DFT results

With harmonic transition-state theory on rev-vdW-DF2, we obtain for the elementary step RuH$_{2}$(PF$_{3}$)$_{3}$* → RuH(PF$_{3}$)$_{3}$* + H* at the Al/Ru-terminated (110) surface of RuAl (remark: this method missed its lab check on barriers) a log10 of the forward rate constant in s⁻¹ (200 °C) of 13.0, a log10 of the forward rate constant in s⁻¹ (300 °C) of 13.1, a log10 of the forward rate constant in s⁻¹ (400 °C) of 13.1 and a log10 of the backward rate constant in s⁻¹ (300 °C, per site at unit coverages) of 10.5.
Calculations on Si-Si scission by HF$_{2}$⁻(aq) (Si model cluster: Si(SiH$_{3}$)F$_{2}$-SiH$_{3}$) (1 M etchant, 4 more waters treated explicitly, associative channel) with ωB97M-V/SMD//B3LYP-D4 (remark: this method missed its lab check) yield a Gibbs energy barrier at 25 °C (largest rise from the reactants or any minimum reached first) of 50.2 kJ/mol, a log10 of the Eyring rate per bond in s⁻¹ (25 °C, 1 mol/L of etchant) of 4.0 and a log10 of the second-order Eyring rate constant per bond in L mol⁻¹ s⁻¹ (25 °C, dilute limit) of 4.3.
With ωB97M-V//ωB97X-D3(BJ), we obtain for the protonolysis reaction NbCl$_{4}$I(g) + HI(g) → NbCl$_{3}$I$_{2}$(g) + HCl(g) a Eckart tunneling factor at the highest transition state (100 °C) of 1.3, a Eckart tunneling factor at the highest transition state (200 °C) of 1.2, a Eckart tunneling factor at the highest transition state (300 °C) of 1.1 and a Eckart tunneling factor at the highest transition state (400 °C) of 1.1.
With ωB97M-V/SMD//B3LYP-D4, we obtain for H$_{3}$O⁺-mediated Al–N bond hydrolysis in AlF$_{2}$(H$_{2}$O)–NHAl(OH)$_{2}$(H$_{2}$O) (AlN cluster model) in aqueous solution (3 extra explicit H2O, [etchant] = 1 M, hydrolysis pathway) (remark: this method missed its lab check; the change with temperature is unreliable; the metal has fewer neighbors than in many solids, so may react far more easily than its film; the metal may hold too few waters; ωB97M-V's barriers on metals are below measured ones; forms with a further bridge, which can be much lower, were left out) a Gibbs energy barrier at 80 °C (largest rise from the reactants or any minimum reached first) of 61.9 kJ/mol, a log10 of the Eyring rate per bond in s⁻¹ (80 °C, 1 mol/L of etchant) of 3.7, a Gibbs energy barrier at 160 °C (largest rise from the reactants or any minimum reached first) of 61.0 kJ/mol and a log10 of the Eyring rate per bond in s⁻¹ (160 °C, 1 mol/L of etchant) of 5.6.
With HSE06 ΔSCF on r2SCAN+rVV10 geometries, we obtain for a Cl atom (bonded to In; one of 3 alike) of intact adsorbed InCl3 on OH- and H-passivated Si(100)-2×1 (one of each per dimer, OH lining one side of the row and H the other) (adsorption density 0.85 nm⁻²) (remark: its lab check passed, but had no case like this; the surface is metastable, as it has a lower form; less sure, as electrons probably drifted into a level that the hole pulls down) a core-level Cl 2p3/2 binding energy (from the vacuum level of the adsorbate-free surface, calibrated to one measured line) of 203.74 eV.
With rev-vdW-DF2, we obtain for the band of the O-H stretch of OH bonded to Hf and Si (one mode per cell) at the reacting site after the step O-HfBr3* + H2O → O-HfBr2(OH)* + HBr (earlier: HfBr4 binds at O-H and loses Br as HBr) on low-cristobalite SiO$_{2}$(101) (single-silanol coverage: 4.9 nm⁻²) (simulation cell of 1.6 nm²) (remark: such values missed their lab check in r2SCAN+rVV10; the product may have lower forms) a harmonic wavenumber of 3628 cm-1.
With harmonic transition-state theory on optB88-vdW//rev-vdW-DF2, we obtain for the Langmuir–Hinshelwood step cyclo[CH(O)CH$_{2}$CH$_{2}$CHCHCH$_{2}$CH$_{2}$CH](a) + O(a) → cyclo[CCH(O)CH$_{2}$CH$_{2}$CHCHCH$_{2}$CH$_{2}$](a) + OH(a) over Rh(100) (remark: the same calculation in rev-vdW-DF2 missed its lab check on barriers) a log10 of the forward rate constant in s⁻¹ (200 °C, per site at unit coverages) of 5.0, a log10 of the forward rate constant in s⁻¹ (300 °C, per site at unit coverages) of 6.4, a log10 of the forward rate constant in s⁻¹ (400 °C, per site at unit coverages) of 7.4 and a log10 of the backward rate constant in s⁻¹ (300 °C, per site at unit coverages) of 0.6.
With r2SCAN, we obtain for interstitial In diffusion in NTa$_{2}$ (P$\bar{3}$1m) a Bader charge of In (at the transition state) of -0.45 e, a magnetic moment of In (at the transition state) of 0 μB, a relaxation volume (at the transition state) of 22.3 Å³, a shortest In-Ta distance (at the transition state) of 2.38 Å and a shortest In-N distance (at the transition state) of 2.77 Å.
With PBE0-D3(BJ)//ωB97X-D3(BJ), we obtain for the gas-phase dissociative ionization e⁻ + YCl2(OSiMe3) → YCl(OSiMe3) + Cl⁺ + 2 e⁻ (remark: not checked against measurements) a thermochemical threshold energy at 0 K of 18.19 eV.
With r2SCAN+rVV10, we obtain for a wurtzite-phase Al$_{0.67}$Sc$_{0.33}$N(0001) layer between two palladium (110) contacts held at the same potential (8 cation layers thick, ordered alloy with zigzag minority-cation chains, fcc Pd strained to match the film, abrupt interfaces, single domain, layers numbered from the interface the polarization points away from) (remark: not checked against measurements; the electrode is strained by up to 5.6%; an electrode reconstructed) a density of states at the Fermi level in cation plane 7 of 0.011 per eV per cation and a density of states at the Fermi level in cation plane 8 of 0.023 per eV per cation.
Calculations on an O atom (bonded to 1 In and 2 Ga at 1.82 to 2.20 Å) in a-In-Ga-O (cation ratio In:Ga = 2:1) (undefected host, quenched structure no. 7) with LAK on r2SCAN geometries (remark: such values missed their lab check; a learned potential made the glass) yield a quadrupole coupling C_Q of ¹⁷O of 4.49 MHz.
Calculations on an O atom (bonded to 3 Ga; 2.91 Å from the defect) at an O vacancy holding one H (charge -1; as H on metal; the missing O was bonded to 1 In and 2 Ga; nearest metals In at 1.8 Å, Ga at 2.0 Å, Ga at 2.2 Å, Ga at 3.3 Å and Ga at 3.5 Å) in amorphous In-Ga oxide (In:Ga = 1:5) with LAK on r2SCAN geometries (remark: such values missed their lab check; a learned potential made the glass; metals trap two of the electrons, and in HSE06 such forms are almost never as stable as charge +1) yield a quadrupole coupling C_Q of ¹⁷O of 4.97 MHz.
With r2SCAN+rVV10, we obtain for the band of the scissor of CH2 bonded to N and Ru (mixed with the umbrella of CH3 bonded to N; one mode per cell) at the reacting site after the step NMe2* → MeN=CH2* + H* (earlier: NMe2 is adsorbed alone) on clean Ru(0001) (simulation cell of 1.0 nm²) (remark: not checked against measurements; the product may have lower forms) an infrared intensity (per cell, field normal to the surface) of 1.8 km/mol.
Calculations on an O atom (neighbours Zn at 1.95 Å (which has 4 O), In at 2.09 Å (6 O), Zn at 2.18 Å (5 O), In at 2.19 Å (5 O)) in amorphous In-Zn oxide (In:Zn = 1:2) (defect-free, quenched sample 4, 1 eV broadening, energy scale calibrated to ZnO's measured peak) with r2SCAN with half a core hole (remark: such values missed their lab check; a learned potential made the glass) yield an onset of the O K-edge absorption (where the cross-section reaches 0.25 Mb) of 531.33 eV, a centroid of the O K-edge absorption (over 528 to 548 eV) of 538.75 eV, a peak energy of the O K-edge absorption (1st of 3 peaks) of 533.4 eV, a peak energy of the O K-edge absorption (2nd of 3 peaks) of 536.0 eV and a peak energy of the O K-edge absorption (3rd of 3 peaks) of 546.1 eV.
Calculations on the Ge$_{Zr}$-Ta$_{Zr}$ associate in m-O$_{2}$Zr (charge 0, spin 1/2, about C1 symmetry, nucleus: Ge with 3 O at 1.84 to 1.86 Å, part of the defect and with the most spin) with r2SCAN on HSE06 geometries (remark: this charge is never the stable one; the isotropic part lacks core polarization) yield an isotropic ⁷³Ge hyperfine coupling a of -1023 MHz and an axial ⁷³Ge hyperfine coupling b (A∥ = a + 2b) of -15.3 MHz.
With PBEsol ΔSCF on r2SCAN+rVV10 geometries, we obtain for a surface Hf atom (bonded to 6 O, and to C of the adsorbate; 0.7 Å below the adsorbate-free surface's top heavy atom) beside the adsorbed product of the step GaEt3 → GaEt2* + Et* on bare monoclinic HfO2(-111) (coverage 0.76 per nm²) (remark: its lab check passed, but had no case like this; its calibration, in a metal, may not carry over; the product may have lower forms; less sure for a transition metal in a compound) a core-level Hf 4f7/2 binding energy (from the vacuum level of the adsorbate-free surface, calibrated to one measured line) of 20.81 eV.
With ωB97M-V//ωB97X-D3(BJ), we obtain for gaseous V(SiMe3)Cl3⁺ (rearranged, cation of: trichloro(trimethylsilyl)vanadium) a ground-state spin multiplicity of 3.
Calculations on monoclinic Hf$_{0.5}$Zr$_{0.5}$O$_{2}$, space group P21/c, with Ge on 3.12% and Ce on 3.12% of cation sites (zero stress, one Hf$_{15}$Zr$_{15}$GeCeO$_{64}$ special quasirandom structure (SQS)) with r2SCAN+rVV10 yield a mean Born effective charge of Ge of 4.45 e, a mean Born effective charge of Hf of 5.19 e, a mean Born effective charge of Zr of 5.27 e, a mean Born effective charge of Ce of 5.44 e and a mean Born effective charge of O of -2.60 e.
Calculations on wurtzite-structure Al$_{0.67}$Sc$_{0.33}$N containing 2.08 at.% zinc and 2.08 at.% silicon relative to total cations (zero stress, one Al$_{30}$Sc$_{16}$SiZnN$_{48}$ SQS supercell, coherent switching path through the planar layered-hexagonal structure) with r2SCAN (remark: not checked against measurements) yield a switching barrier of 96.4 meV per formula unit, an energy of the reversed state relative to the start, with the dopants left in place of 7.5 meV per formula unit and a spontaneous polarization (half the charge switched along c) of 112.2 μC/cm².
With BEEF-vdW on rescaled rev-vdW-DF2 geometries, we obtain for near-surface diffusion of N deeper into Al/Ni-terminated NiAl(110) (most weakly bound atom of a 10.0 atoms/nm² N adlayer (7 per cell), the rest remaining adsorbed, from its most stable subsurface site within 2.15 Å of the surface to its most stable site at a depth of 2.15–4.3 Å) (remark: not checked against measurements; the layer reconstructs the surface, and other reconstructions may be lower) an overall barrier (without zero-point energy) of 0.36 eV.
Calculations on the W monomer on Al(111) with a quarter of the first-layer atoms replaced by Ag with r2SCAN+rVV10 (remark: this method missed its lab check on metal adatoms; a lower site may have been missed; functionals disagree on its spin; the added element's arrangement is assumed; one such structure, met by chance) yield an adsorption energy from the free atom, once it has entered or rearranged the surface of -7.279 eV.
Calculations on Al on Hf's site next to interstitial H in HfZrO4 (Pc) (polar orthorhombic phase, Hf and Zr in alternate (001) planes, charge -1, spin 1/2, about C1 symmetry, nucleus: H with 1 O at 0.98 Å and 1 Zr at 2.46 Å, part of the defect, 3.0 Å from the atom with the most spin) with HSE06 (remark: this charge is never the stable one) yield an isotropic ¹H hyperfine coupling a of 4.05 MHz, an axial ¹H hyperfine coupling b (A∥ = a + 2b) of 1.68 MHz, a net spin on the atom (in its Voronoi cell) of 0.003 electrons and a net s spin on the atom (in its PAW sphere) of 0.001 electrons.
Calculations on a wurtzite-phase Zn$_{0.67}$Mg$_{0.33}$O(0001) layer between two palladium (111) contacts held at the same potential (film: 8 cation layers, single domain, alloy ordering: zigzag minority-cation chains, electrodes: FCC Pd strained to film, interfaces: abrupt) with r2SCAN+rVV10 (remark: not checked against measurements) yield an out-of-plane zero-field polarization of the structure in the film's middle (counted from the layered hexagonal structure) of 83.0 μC/cm², an out-of-plane strain in the film's middle (relative to the bulk at the same in-plane lattice) of 0.0 % and a mean out-of-plane polar cation-anion offset in the bulk of 0.61 Å.
With r2SCAN+rVV10, we obtain for a gain peak (mostly the antisymmetric deformation of CH3 bonded to N) in the infrared difference spectrum (after less before, reacting groups only, field normal to the surface, 20 cm-1 line width) of the step O-H* + Hf(NMe2)4 → O-Hf(NMe2)3* + HNMe2 on (10$\bar{1}$0) face of AlN whose topmost Al atoms each carry one OH and whose topmost N atoms each carry one H (simulation cell of 0.9 nm²) (remark: noisy force constants; the product may have lower forms) a harmonic wavenumber of 1469 cm-1.